| formula | space group | method | result |
|---|---|---|---|
| BaMn$_2$O$_6$Y | P4/mmm | DFT-PBEsol | net moment 0.69 μB/atom |
| SSeSn$_2$Te$_2$ | P1 | DFT-PBEsol | hole mass (harmonic mean over directions) 0.207 m_e; energy relative to the C2 order with 100% unlike pairs -1.574 meV/atom |